Simulation summary

Zn$_2$NI (space group Pnma), holes
functional: r2SCAN + spin-orbit coupling
Seebeck coefficient at 600 K (doping 1e+18 per cm³): 742 μV/K
Seebeck coefficient at 600 K (doping 1e+19 per cm³): 544 μV/K
Seebeck coefficient at 600 K (doping 1e+20 per cm³): 348 μV/K
Seebeck coefficient at 600 K (doping 1e+21 per cm³): 167 μV/K

Zn$_2$GeSiN$_4$ (space group I$\bar{4}$2m), holes
functional: r2SCAN + spin-orbit coupling
Seebeck coefficient at 600 K (doping 1e+18 per cm³): 753 μV/K
Seebeck coefficient at 600 K (doping 1e+19 per cm³): 555 μV/K
Seebeck coefficient at 600 K (doping 1e+20 per cm³): 358 μV/K
Seebeck coefficient at 600 K (doping 1e+21 per cm³): 176 μV/K

Ga2SbAs (space group I-42d), holes
functional: r2SCAN + spin-orbit coupling
remark: The undoped crystal's own electrons and holes change the coefficient by 10 μV/K or more up to 10¹⁸ per cm³ at 900 K, and the second set's often at heavier doping and lower temperature too. Those values hang on the gap, and on giving electrons and holes the same relaxation time. r2SCAN usually makes a gap too narrow. HSE06 gives these bands a gap of 0.97 eV
Seebeck coefficient at 600 K (doping 1e+18 per cm³): 511 μV/K
Seebeck coefficient at 600 K (doping 1e+19 per cm³): 320 μV/K
Seebeck coefficient at 600 K (doping 1e+20 per cm³): 152 μV/K
Seebeck coefficient at 600 K (doping 1e+21 per cm³): 61 μV/K

NbRhSn (space group F-43m), electrons
functional: r2SCAN + spin-orbit coupling
remark: The undoped crystal's own electrons and holes change the coefficient by 10 μV/K or more up to 10¹⁸ per cm³ at 900 K, and the second set's often at heavier doping and lower temperature too. Those values hang on the gap, and on giving electrons and holes the same relaxation time. HSE06 gives these bands a gap of 1.28 eV
Seebeck coefficient at 600 K (doping 1e+18 per cm³): -532 μV/K
Seebeck coefficient at 600 K (doping 1e+19 per cm³): -336 μV/K
Seebeck coefficient at 600 K (doping 1e+20 per cm³): -159 μV/K
Seebeck coefficient at 600 K (doping 1e+21 per cm³): -56 μV/K

barium silver scandium sulfide BaAgScS$_3$ (space group P2$_1$/m), negative charge carriers (e⁻)
functional: r2SCAN + spin-orbit coupling
remark: The undoped crystal's own electrons and holes change the coefficient by 10 μV/K or more up to 10¹⁸ per cm³ at 900 K, and the second set's often at heavier doping and lower temperature too. Those values hang on the gap, and on giving electrons and holes the same relaxation time. r2SCAN usually makes a gap too narrow. HSE06 gives these bands a gap of 1.66 eV
Seebeck coefficient at 600 K (doping 1e+18 per cm³): -546 μV/K
Seebeck coefficient at 600 K (doping 1e+19 per cm³): -349 μV/K
Seebeck coefficient at 600 K (doping 1e+20 per cm³): -164 μV/K
Seebeck coefficient at 600 K (doping 1e+21 per cm³): -41 μV/K

Na$_3$Ga(HPO$_4$)(PO$_4$)(OH) (space group C2/m), negative charge carriers (e⁻)
functional: r2SCAN + spin-orbit coupling
Seebeck coefficient at 600 K (doping 1e+18 per cm³): -494 μV/K
Seebeck coefficient at 600 K (doping 1e+19 per cm³): -298 μV/K
Seebeck coefficient at 600 K (doping 1e+20 per cm³): -124 μV/K

K2NiF4-type Ba$_2$ZrS$_4$, holes
functional: HSE06 + spin-orbit coupling
Seebeck coefficient at 600 K (doping 1e+18 per cm³): 701 μV/K
Seebeck coefficient at 600 K (doping 1e+19 per cm³): 503 μV/K
Seebeck coefficient at 600 K (doping 1e+20 per cm³): 310 μV/K
Seebeck coefficient at 600 K (doping 1e+21 per cm³): 147 μV/K

lithium gallium sulfide Li$_5$GaS$_4$ (space group P2$_1$/m), holes
functional: r2SCAN + spin-orbit coupling
Seebeck coefficient at 600 K (doping 1e+18 per cm³): 621 μV/K
Seebeck coefficient at 600 K (doping 1e+19 per cm³): 423 μV/K
Seebeck coefficient at 600 K (doping 1e+20 per cm³): 232 μV/K
Seebeck coefficient at 600 K (doping 1e+21 per cm³): 98 μV/K

gallium fluoride GaF$_3$ (space group R$\bar{3}$c), holes
functional: HSE06 + spin-orbit coupling
remark: The holes are so heavy that they may hop rather than move in bands, which the calculation assumes
Seebeck coefficient at 600 K (doping 1e+18 per cm³): 913 μV/K
Seebeck coefficient at 600 K (doping 1e+19 per cm³): 715 μV/K
Seebeck coefficient at 600 K (doping 1e+20 per cm³): 517 μV/K
Seebeck coefficient at 600 K (doping 1e+21 per cm³): 318 μV/K

AgCu(BF$_4$)$_2$ (space group P$\bar{3}$m1), negative charge carriers (e⁻)
functional: r2SCAN + spin-orbit coupling
remark: The undoped crystal's own electrons and holes change the coefficient by 10 μV/K or more up to 10¹⁸ per cm³ at 900 K, and the second set's often at heavier doping and lower temperature too. Those values hang on the gap, and on giving electrons and holes the same relaxation time. r2SCAN usually makes a gap too narrow. HSE06 gives these bands a gap of 3.28 eV
Seebeck coefficient at 600 K (doping 1e+18 per cm³): -535 μV/K
Seebeck coefficient at 600 K (doping 1e+19 per cm³): -338 μV/K
Seebeck coefficient at 600 K (doping 1e+20 per cm³): -156 μV/K
Seebeck coefficient at 600 K (doping 1e+21 per cm³): -42 μV/K

N$_2$O$_4$ (space group P$\bar{1}$), holes
functional: HSE06 + spin-orbit coupling
Seebeck coefficient at 600 K (doping 1e+18 per cm³): 762 μV/K
Seebeck coefficient at 600 K (doping 1e+19 per cm³): 564 μV/K
Seebeck coefficient at 600 K (doping 1e+20 per cm³): 366 μV/K
Seebeck coefficient at 600 K (doping 1e+21 per cm³): 172 μV/K

HfTi2Pd4Sb4 (space group I-42m), holes
functional: r2SCAN + spin-orbit coupling
remark: The undoped crystal's own electrons and holes change the coefficient by 10 μV/K or more up to 10¹⁸ per cm³ at 600 K and up to 10¹⁹ at 900 K, and the second set's often at heavier doping and lower temperature too. Those values hang on the gap, and on giving electrons and holes the same relaxation time
Seebeck coefficient at 600 K (doping 1e+18 per cm³): 643 μV/K
Seebeck coefficient at 600 K (doping 1e+19 per cm³): 527 μV/K
Seebeck coefficient at 600 K (doping 1e+20 per cm³): 333 μV/K
Seebeck coefficient at 600 K (doping 1e+21 per cm³): 154 μV/K

CaAl12Si4O27 (space group P-3), holes
functional: HSE06 + spin-orbit coupling
remark: The holes are so heavy that they may hop rather than move in bands, which the calculation assumes
Seebeck coefficient at 600 K (doping 1e+18 per cm³): 848 μV/K
Seebeck coefficient at 600 K (doping 1e+19 per cm³): 649 μV/K
Seebeck coefficient at 600 K (doping 1e+20 per cm³): 451 μV/K
Seebeck coefficient at 600 K (doping 1e+21 per cm³): 253 μV/K

CdInSbTe (space group R3m), negative charge carriers (e⁻)
functional: r2SCAN + spin-orbit coupling
remark: The undoped crystal's own electrons and holes change the coefficient by 10 μV/K or more up to 10¹⁸ per cm³ at 900 K, and the second set's often at heavier doping and lower temperature too. Those values hang on the gap, and on giving electrons and holes the same relaxation time. r2SCAN usually makes a gap too narrow. HSE06 gives these bands a gap of 0.55 eV
Seebeck coefficient at 600 K (doping 1e+18 per cm³): -193 μV/K
Seebeck coefficient at 600 K (doping 1e+19 per cm³): -80 μV/K

tungsten oxide WO$_3$ (space group Pnma), holes
functional: HSE06 + spin-orbit coupling
Seebeck coefficient at 600 K (doping 1e+18 per cm³): 860 μV/K
Seebeck coefficient at 600 K (doping 1e+19 per cm³): 662 μV/K
Seebeck coefficient at 600 K (doping 1e+20 per cm³): 464 μV/K
Seebeck coefficient at 600 K (doping 1e+21 per cm³): 269 μV/K

C$_5$H$_7$O$_2$Tl (space group Iba2), negative charge carriers (e⁻)
functional: r2SCAN + spin-orbit coupling
Seebeck coefficient at 600 K (doping 1e+18 per cm³): -672 μV/K
Seebeck coefficient at 600 K (doping 1e+19 per cm³): -474 μV/K
Seebeck coefficient at 600 K (doping 1e+20 per cm³): -278 μV/K
Seebeck coefficient at 600 K (doping 1e+21 per cm³): -108 μV/K

Ag$_2$CdSiTe$_3$Se (space group Cm), negative charge carriers (e⁻)
functional: r2SCAN + spin-orbit coupling
remark: The undoped crystal's own electrons and holes change the coefficient by 10 μV/K or more up to 10¹⁸ per cm³ at 900 K, and the second set's often at heavier doping and lower temperature too. Those values hang on the gap, and on giving electrons and holes the same relaxation time. r2SCAN usually makes a gap too narrow. HSE06 gives these bands a gap of 1.01 eV
Seebeck coefficient at 600 K (doping 1e+18 per cm³): -322 μV/K
Seebeck coefficient at 600 K (doping 1e+19 per cm³): -160 μV/K
Seebeck coefficient at 600 K (doping 1e+20 per cm³): -90 μV/K

Ba2GeS4 (space group Pnma), electrons
functional: HSE06 + spin-orbit coupling
Seebeck coefficient at 600 K (doping 1e+18 per cm³): -580 μV/K
Seebeck coefficient at 600 K (doping 1e+19 per cm³): -383 μV/K
Seebeck coefficient at 600 K (doping 1e+20 per cm³): -198 μV/K
Seebeck coefficient at 600 K (doping 1e+21 per cm³): -62 μV/K

HfTi2Ni4As4 (space group Pm), holes
functional: HSE06 + spin-orbit coupling
Seebeck coefficient at 600 K (doping 1e+18 per cm³): -1 μV/K
Seebeck coefficient at 600 K (doping 1e+19 per cm³): -1 μV/K
Seebeck coefficient at 600 K (doping 1e+20 per cm³): 5 μV/K
Seebeck coefficient at 600 K (doping 1e+21 per cm³): 35 μV/K

CoAsO$_4$ (space group I4$_1$md), holes
functional: r2SCAN+U + spin-orbit coupling
Seebeck coefficient at 600 K (doping 1e+18 per cm³): 834 μV/K
Seebeck coefficient at 600 K (doping 1e+19 per cm³): 635 μV/K
Seebeck coefficient at 600 K (doping 1e+20 per cm³): 438 μV/K
Seebeck coefficient at 600 K (doping 1e+21 per cm³): 248 μV/K

Cs2NaInF6 (space group Fm-3m), electrons
functional: r2SCAN + spin-orbit coupling
Seebeck coefficient at 600 K (doping 1e+18 per cm³): -512 μV/K
Seebeck coefficient at 600 K (doping 1e+19 per cm³): -316 μV/K
Seebeck coefficient at 600 K (doping 1e+20 per cm³): -138 μV/K

zinc tungsten nitride Zn$_3$WN$_4$ (space group I$\bar{4}$2m), negative charge carriers (e⁻)
functional: r2SCAN + spin-orbit coupling
Seebeck coefficient at 600 K (doping 1e+18 per cm³): -654 μV/K
Seebeck coefficient at 600 K (doping 1e+19 per cm³): -456 μV/K
Seebeck coefficient at 600 K (doping 1e+20 per cm³): -264 μV/K
Seebeck coefficient at 600 K (doping 1e+21 per cm³): -96 μV/K

BiGa$_3$(BO$_3$)$_4$ (space group R32), holes
functional: HSE06 + spin-orbit coupling
Seebeck coefficient at 600 K (doping 1e+18 per cm³): 714 μV/K
Seebeck coefficient at 600 K (doping 1e+19 per cm³): 516 μV/K
Seebeck coefficient at 600 K (doping 1e+20 per cm³): 320 μV/K
Seebeck coefficient at 600 K (doping 1e+21 per cm³): 138 μV/K

cesium strontium niobium oxide CsSr$_2$Nb$_3$O$_{10}$ (space group P4/mmm), holes
functional: r2SCAN + spin-orbit coupling
Seebeck coefficient at 600 K (doping 1e+18 per cm³): 804 μV/K
Seebeck coefficient at 600 K (doping 1e+19 per cm³): 606 μV/K
Seebeck coefficient at 600 K (doping 1e+20 per cm³): 407 μV/K
Seebeck coefficient at 600 K (doping 1e+21 per cm³): 208 μV/K

strontium copper tantalum sulfide SrCuTaS$_4$ (space group P2$_1$/m), holes
functional: HSE06 + spin-orbit coupling
Seebeck coefficient at 600 K (doping 1e+18 per cm³): 757 μV/K
Seebeck coefficient at 600 K (doping 1e+19 per cm³): 559 μV/K
Seebeck coefficient at 600 K (doping 1e+20 per cm³): 363 μV/K
Seebeck coefficient at 600 K (doping 1e+21 per cm³): 181 μV/K

chalcopyrite LiGaTe$_2$, holes
functional: HSE06 + spin-orbit coupling
Seebeck coefficient at 600 K (doping 1e+18 per cm³): 544 μV/K
Seebeck coefficient at 600 K (doping 1e+19 per cm³): 351 μV/K
Seebeck coefficient at 600 K (doping 1e+20 per cm³): 189 μV/K
Seebeck coefficient at 600 K (doping 1e+21 per cm³): 74 μV/K

α-Ga$_4$GeO$_8$ (space group C2/m), holes
functional: r2SCAN + spin-orbit coupling
remark: The holes are so heavy that they may hop rather than move in bands, which the calculation assumes
Seebeck coefficient at 600 K (doping 1e+18 per cm³): 774 μV/K
Seebeck coefficient at 600 K (doping 1e+19 per cm³): 575 μV/K
Seebeck coefficient at 600 K (doping 1e+20 per cm³): 377 μV/K
Seebeck coefficient at 600 K (doping 1e+21 per cm³): 180 μV/K

ScSbS3 (space group P21/m), electrons
functional: HSE06 + spin-orbit coupling
Seebeck coefficient at 600 K (doping 1e+18 per cm³): -591 μV/K
Seebeck coefficient at 600 K (doping 1e+19 per cm³): -393 μV/K
Seebeck coefficient at 600 K (doping 1e+20 per cm³): -201 μV/K
Seebeck coefficient at 600 K (doping 1e+21 per cm³): -51 μV/K

BaSr$_2$Si$_3$O$_9$ (space group P$\bar{1}$), holes
functional: HSE06 + spin-orbit coupling
Seebeck coefficient at 600 K (doping 1e+18 per cm³): 721 μV/K
Seebeck coefficient at 600 K (doping 1e+19 per cm³): 522 μV/K
Seebeck coefficient at 600 K (doping 1e+20 per cm³): 323 μV/K
Seebeck coefficient at 600 K (doping 1e+21 per cm³): 110 μV/K

TbBi (space group Fm-3m), holes
functional: HSE
Seebeck coefficient at 600 K (doping 1e+18 per cm³): -9 μV/K
Seebeck coefficient at 600 K (doping 1e+19 per cm³): -9 μV/K
Seebeck coefficient at 600 K (doping 1e+20 per cm³): -8 μV/K
Seebeck coefficient at 600 K (doping 1e+21 per cm³): 8 μV/K

BaAg$_2$SnTeS$_3$ (space group P1), negative charge carriers (e⁻)
functional: HSE06 + spin-orbit coupling
Seebeck coefficient at 600 K (doping 1e+18 per cm³): -470 μV/K
Seebeck coefficient at 600 K (doping 1e+19 per cm³): -282 μV/K
Seebeck coefficient at 600 K (doping 1e+20 per cm³): -153 μV/K
Seebeck coefficient at 600 K (doping 1e+21 per cm³): -83 μV/K

YAlGeO$_5$ (space group Pbam), negative charge carriers (e⁻)
functional: HSE06 + spin-orbit coupling
Seebeck coefficient at 600 K (doping 1e+18 per cm³): -490 μV/K
Seebeck coefficient at 600 K (doping 1e+19 per cm³): -295 μV/K
Seebeck coefficient at 600 K (doping 1e+20 per cm³): -122 μV/K